Calculated properties

An O atom (bonded to 2 In, 1 Ga and 1 Zn at 1.86 to 2.22 Å) in amorphous InGaZnO4 of low density (5.53 g/cm³) (defect-free, quenched sample 3) was studied in LAK on r2SCAN geometries (remark: such values missed their lab check; a learned potential made the glass), where its NQCC C_Q for ¹⁷O equals -3.21 MHz.
Within transition-state theory on optB88-vdW//r2SCAN+rVV10, Mo(CO)6 adsorbed on bare W(110) (1.13 nm² cell) (remark: not checked against measurements; the adsorbed molecule has a nearly broken bond) is found to have an Arrhenius E_des for intact molecular desorption at 250 °C of 4.46 eV, a lg(k_des/s⁻¹), molecular desorption, T = 150 °C of -33.3, a lg(k_des/s⁻¹), molecular desorption, T = 250 °C of -23.1, a lg(k_des/s⁻¹), molecular desorption, T = 350 °C of -16.2 and a lg(k_des/s⁻¹), molecular desorption, T = 450 °C of -11.3.